Simulation summary

At the DFT-LDA level, Ta2Cr [I4/mmm] shows a net magnetization of 0.00 μB per atom.
At the r²SCAN+rVV10 level, La3Mg3Ru2 [P4/mmm] shows a net magnetization of 0.00 μB per atom.
According to DFT (r2SCAN), Ag2MgSiTe4 [I-42m] has a net magnetization of 0.00 μB per atom.
According to DFT (r2SCAN), V4C [I41/amd] has a net magnetization of 0.00 μB per atom.
At the r²SCAN+rVV10 level, LuCoIn4Sn [P4/mmm] shows a net magnetization of 0.00 μB per atom.
According to PBE0, Al2MoO6 [P42/mnm] has a net magnetization of 0.00 μB per atom.
According to DFT (PBEsol), La3Ru8B6 [Fmmm] has a net magnetization of 0.00 μB per atom.
According to DFT (r2SCAN), Ti2Zn2In [Cmmm] (remark: the magnetic order is undecided) has a net magnetization of 0.00 μB per atom.
At the r²SCAN+rVV10 level, RbAg2SbS4 [P3221] shows a net magnetization of 0.00 μB per atom.
According to DFT (r2SCAN), Ga2Si2O7 [P21/c] has a net magnetization of 0.00 μB per atom.
At the DFT (r2SCAN) level, Ca2Ag7 [Cmcm] shows a net magnetization of 0.00 μB per atom.
According to DFT (r2SCAN), NaCaIrH6 [F-43m] has a net magnetization of 0.00 μB per atom.
According to revTPSS, YZnGe [P63/mmc] has a net magnetization of 0.00 μB per atom.
At the DFT (r2SCAN) level, Ba3CuGa2 [C2/c] shows a net magnetization of 0.00 μB per atom.
At the DFT (r2SCAN) level, AgAlSnS4 [I-4] shows a net magnetization of 0.00 μB per atom.
At the r²SCAN+rVV10 level, Ba5In2I2 [Cmce] shows a net magnetization of 0.00 μB per atom.
According to r²SCAN+rVV10, Pd4PbGeAs2 [Pm] has a net magnetization of 0.00 μB per atom.
According to r²SCAN+rVV10, rutile TiO2 [P42/mnm] has a net magnetization of 0.00 μB per atom.
At the r²SCAN+rVV10 level, NaPaO3 [Pnma] shows a net magnetization of 0.00 μB per atom.
At the DFT (r2SCAN) level, CsTi4S8 [R-3m] (remark: the magnetic order is undecided) shows a net magnetization of 0.04 μB per atom.
According to optB86b-vdW, AgTe5 [P-1] has a net magnetization of 0.00 μB per atom.
At the vdW-DF-cx level, Sr2Bi2Se5 [P-3m1] shows a net magnetization of 0.00 μB per atom.
At the r²SCAN+rVV10 level, AuB26N27 [Cm] shows a net magnetization of 0.00 μB per atom.
According to DFT (r2SCAN), HfZr2N3 [Immm] has a net magnetization of 0.00 μB per atom.